[GGA-PBE] LiAlSn2P4 in I-4, at 3 GPa: computed E_gap = 1.3 eV
[PBE+U] Gd2NCl2I in Pbcn: magnetic moment = 0.0 μ_B/atom
[GGA-PBEsol] InGa2AlO6 in Cm (remark: doubtful): hole effective mass (harmonic mean over directions) = 1.905 m_e
[GGA-PBEsol] Ga2AlP3 in Imm2: mean atomic volume = 20 Å³ per atom
[HSE] yttrium iodide, nanosheet: EA = 3.1 eV
[GGA-PBE] GeSi2N4 in P21/m, (001) biaxial strain, ε = +1.6%: hole effective mass (harmonic mean over directions) = 1.118 m_e, mean in-plane normal stress in the tension-positive convention = 6.207 GPa
[PET-OMat-S (machine-learned potential)] ordered CdS0.5Se0.5 in R-3m, (0001) biaxial strain, ε = +0.8%: energy relative to the unstrained structure = 0.961 meV/atom, mean in-plane normal stress in the tension-positive convention = 0.856 GPa
[GGA-PBEsol] ordered W0.5Mo0.5S2, nanosheet, ε_yy = +1.5%, other strain components zero, y in-plane and ⊥ shortest lattice vector: average nearest-neighbor distance ⟨d_NN⟩ = 2.397 Å, geometric thickness (center to center of the outermost atoms) = 3.109 Å, minimum first-shell coordination distance d_min of W = 2.399 Å, longest W bond length in the first coordination shell = 2.402 Å
[LDA] AlF3 in Pm-3m, -3% biaxial strain in the (001) plane (remark: doubtful): hole effective mass (harmonic mean over directions) = 2.132 m_e
[GGA-PBEsol] GeSi7 in Cm, on the lattice of SnSi7: computed direct band gap = 0.859 eV
[GGA-PBEsol] B3PSb2 in P3m1: average electron effective mass = 0.36 m_e
[GGA-PBEsol] Sc2LaAlO6 in R3 (remark: doubtful): hole effective mass (harmonic mean over directions) = 2.046 m_e
[PBE+D3(BJ)] Li2MgSb in P4/mmm: lowest q = 0 optical phonon frequency ν_opt (minus sign if imaginary) = 140.6 cm⁻¹
[r²SCAN] GaTe, sheet (remark: without LO-TO splitting): highest Γ-point phonon frequency = 290 cm⁻¹
[GGA-PBE] tantala in I4/mmm, under 4.5 GPa: length of lattice vector a = 5.271 Å, unit-cell parameter c = 9.421 Å, density ρ = 5.606 g/cm³, average nearest-neighbor distance ⟨d_NN⟩ = 1.904 Å, minimum first-shell coordination distance d_min of Ta = 1.876 Å, longest Ta bond length in the first coordination shell = 1.924 Å [observed: Ta2O5 (phase not stated) at ambient pressure: density 8.2 g/cm³ (given as specific gravity)]
[GGA-PBE] Ba2MoWO8 in I-4: length of lattice vector a = 5.668 Å, unit-cell parameter c = 12.87 Å, density ρ = 5.482 g/cm³, average nearest-neighbor distance ⟨d_NN⟩ = 1.953 Å
[LDA] ordered Sn0.5Ge0.5S0.5Se0.5 in R3m: Hill-averaged shear modulus G_H = 31.64 GPa, isotropic Young's modulus in the Voigt–Reuss–Hill (VRH) scheme = 78.81 GPa, c11 = 112.5 GPa, c12 = 27.13 GPa, c13 = 35.65 GPa, c33 = 59.53 GPa
[PET-MAD-S 1.6 (machine-learned potential)] Sn2Re2S7Se in P3m1 (remark: doubtful: it includes the strain energy of another functional's geometry): formation enthalpy = -0.2 eV per atom
[PET-MAD-S 1.6 (machine-learned potential)] CsScCl4 in P42/nmc, -2% biaxial strain in the (001) plane: mean atomic volume = 37 Å³ per atom
[GGA-PBE] rutile-type zirconium dioxide, (100) biaxial strain, ε = -2.4%: unit-cell parameter c = 3.188 Å, density ρ = 5.311 g/cm³, average nearest-neighbor distance ⟨d_NN⟩ = 2.096 Å, minimum first-shell coordination distance d_min of O = 2.096 Å, longest O bond length in the first coordination shell = 2.120 Å, out-of-plane strain normal to (100) = 3.039 % [observed: unstrained ZrO2 (phase not stated): density 6.1 g/cm³ (ceramic, approximate value)]
[GGA-PBEsol] BAlP2 in P3m1: c33 = 303.4 GPa, c44 = 54.29 GPa
[GGA-PBE] CoCuAl2 in P4/mmm, -1.5% [001] uniaxial strain: magnetic moment = 0.1 μ_B/atom
[GGA-PBE] ScZrCo2In in Cmmm: density of states N(E) averaged over approximately E_F ± 0.2 eV = 1.087 states/eV per atom
[GGA-PBEsol] FeGeSi in Cmmm, (001) biaxial strain, ε = -1%: density of states N(E) averaged over approximately E_F ± 0.4 eV = 0.500 states/eV per atom, spin polarization around the Fermi energy = -29.42 %, highest spin moment of any atom = 1.051 μB, energy relative to the unstrained structure = 3.201 meV/atom, mean in-plane normal stress in the tension-positive convention = -3.992 GPa